GGA-PBEsol gives Fe_Ru in B2 AlRu (remark: not checked against measurements) a relaxation volume of -1.4 Å^3, a local magnetic moment on the solute atom of 2.0 μB, a change in total magnetic moment due to the defect of 2.1 μB, a slope of the defect formation energy versus biaxial strain in the (001) plane (tensile positive) of 20 meV/% and a strain derivative of the defect formation energy under uniaxial tension along [100] of 7 meV/%.
r²SCAN predicts that O at an interstitial site in amorphous In-Ga-Zn oxide (In:Ga:Zn = 1:2:1 at. ratio) (charge 0, as a peroxide ion, with O bonded to In at 2.14 Å, In at 2.20 Å, and O bonded to Zn at 2.01 Å, Zn at 2.21 Å, In at 2.25 Å) (remark: a learned potential made the glass) has an internuclear separation of the bonded O–O pair of 1.463 Å, a highest harmonic LVM wavenumber of the defect in a rigid host of 917 cm⁻¹ and a Bader charge averaged over those O atoms of -0.70 e.
rev-vdW-DF2 gives an isolated W adatom on clean β-Mo2N(001) (remark: the adatom is metastable, as it's lower once it enters or rearranges the surface) a minimum adatom–Mo distance in the ground-state adsorption geometry of 2.51 Å, an adatom z coordinate at its ground-state site, with the clean surface's topmost atom at z = 0 of 1.12 Å, a net atomic charge from Bader analysis at the most stable site of -0.14 e and a magnitude of the Hirshfeld atomic spin population N↑ − N↓ of the adatom at the minimum-energy site of 0.00 μB.
r²SCAN predicts that Ga_C in diamond (C) (N↑ − N↓ equivalent to 2 μB at q = +1 and 1 μB at q = 0) (remark: one charge would lose its carrier to a band) has a configuration coordinate displacement ΔQ for the +1/0 transition of 0.45 amu^½ Å and a maximum atomic displacement between charge states +1 and 0 of 0.04 Å.
r²SCAN+rVV10 predicts that acetic acid adsorbed on bare α-Al2O3(0001) (molecularly adsorbed at 0.73 per nm²) (remark: at best metastable, as a reacted form is lower in r2SCAN+rVV10) has a slab deformation energy of 0.41 eV, a deformation energy of the adsorbate of 0.12 eV, an interaction energy of the strained adsorbate and surface in the distortion/interaction analysis of -2.24 eV and a nonlocal dispersion contribution to the adsorption energy of -0.23 eV.
harmonic transition-state theory on RPBE//rev-vdW-DF2 predicts that the decomposition CH3CHCH* → CH2CHCH* + H* over Si-terminated IrSi(011), indexed with b < a < c has a log10 k_fwd (s⁻¹) at 200 °C of 3.8, a log10 k_fwd (s⁻¹) at 300 °C of 5.5, a log10 k_fwd (s⁻¹) at 400 °C of 6.7 and a 300 °C reverse rate constant per site at unit coverages, log10(k/s⁻¹) of 4.6.
PBEsol on r²SCAN+rVV10 geometries gives a capacitor at V = 0 (film: wurtzite Zn0.67Mg0.33O (0001), both electrodes: TaN (111) with N termination) (monodomain ordered-alloy ferroelectric (zigzag minority-cation chains) 8 cation layers thick, B1 TaN constrained to its in-plane lattice, abrupt interfaces) (remark: the same calculation in HSE06 missed its lab check; an electrode reconstructed; sensitive to the k-mesh; carriers spilled into the film in r2SCAN+rVV10, so barriers and fields reflect a pinned band edge, not the interface) an electron barrier Φ_e at the interface with negative bound polarization charge of -0.65 eV, an electron barrier height for polarization directed toward the interface of -0.18 eV, a depth of the valence-band maximum below the electrode Fermi level (P away from the interface) of 2.27 eV and a Φ_p (P pointing toward the interface) of 1.80 eV.
one-shot HSE06 on r²SCAN+rVV10 orbitals and geometries gives a Pbcn ZrO2 (111) slab in vacuum (5 cation layers) (indexing cell 5.0 Å × 5.6 Å × 5.2 Å, H2O uptake of 4 per 48 Å² per side) (remark: not checked against measurements; the Pbcn crystal isn't quite a minimum; some molecules are loosely bound and turn easily; sensitive to the arrangement of H; the k-mesh can miss a band edge) a χ (bulk CBM, two-surface average) of 1.60 eV.